When AlMe3 adsorbed on fluorinated monoclinic HfO2(-111), with 18.3 F per nm² (molecular adsorption, coverage 0.76 nm⁻²) is calculated with r2SCAN+rVV10 (remark: not checked against measurements; partly dissociated, with a bond stretched by over 18%; counts from the monomer, though the vapour can be largely dimers; the surface is metastable, as it has a lower form; at best metastable, as a reacted form is lower in r2SCAN+rVV10; a bond of the surface opens), the adsorption energy, defined as E(adsorbate/surface) − E(surface) − E(free adsorbate) is -0.94 eV. We ran HSE06-D3//r2SCAN+rVV10 on BuPO3H2 adsorbed on 4H-SiC(0001), with one OH on each top Si atom (molecular adsorption, coverage 0.56 nm⁻²) (remark: not checked against measurements; an idealized termination) and found that its adsorption energy, defined as E(adsorbate/surface) − E(surface) − E(free adsorbate) is -1.07 eV. When bis(hexafluoroacetylacetonato)copper adsorbed on bare Cu(111) (molecular adsorption, coverage 0.67 nm⁻²) is calculated with rev-vdW-DF2 (remark: the same calculation in r2SCAN+rVV10 missed its lab check; partly dissociated, with a bond stretched by over 18%), the adsorption energy, defined as E(adsorbate/surface) − E(surface) − E(free adsorbate) is -1.71 eV. When CH2CHCCH/Ru(10-11) is calculated with RPBE//rev-vdW-DF2 (remark: the same calculation in rev-vdW-DF2 missed its lab check), the energy of adsorption (negative = exothermic) is -2.78 eV and the formation energy with CH4(g) and H2(g) as reference states is 4.34 eV. We ran optB88-vdW//rev-vdW-DF2 on adsorbed HF on Mo(321) with preadsorbed F at 10.8 atoms/nm² (surface cell area 1.11 nm²) (remark: the same calculation in rev-vdW-DF2 missed its lab check on clean surfaces) and found that its energy of adsorption (negative = exothermic) is -0.29 eV. We ran optB88-vdW//rev-vdW-DF2 on the Si-terminated MoSi2(10-11) slab (hexagonal bulk structure) with SiH3Cl adsorbed (remark: the same calculation in rev-vdW-DF2 missed its lab check) and found that its energy of adsorption (negative = exothermic) is -0.41 eV and its formation energy taking SiH4(g), HCl(g) and H2(g) as reference states is -1.20 eV. We ran HSE06-D3//r2SCAN+rVV10 on adsorbed atomic N on (2×1) Si(100) in which every dimer has one NH2 at one end and one H at the other, the NH2 ends all on the same side of the row (surface coverage 0.85 /nm²) (remark: not checked against measurements; the gap nearly closes, so it's sensitive to the cell and method; a bond of the surface opens) and found that its adsorption energy, defined as E(adsorbate/surface) − E(surface) − E(free adsorbate) is -4.80 eV and its ΔE_ads relative to ½ N2(g) is 0.10 eV. We ran vdW-DF2 on C2H4 adsorbed on the clean W(110) surface (molecular adsorption, coverage 0.88 nm⁻²) (remark: the same calculation in r2SCAN+rVV10 missed its lab check) and found that its adsorption energy, defined as E(adsorbate/surface) − E(surface) − E(free adsorbate) is -0.70 eV.